Computed values

Within PET-MAD (on structures that it relaxed, not DFT), the (100) surface of ScNi3Ru3P4 (Pm) is found to have a MLIP activation barrier Ea for CO dissociation from the gas phase at MLIP-optimized geometries of 1.35 eV and an energy barrier for CO(ads) dissociation from a machine learning force field (MLFF), with structures optimised by the same model of 3.33 eV.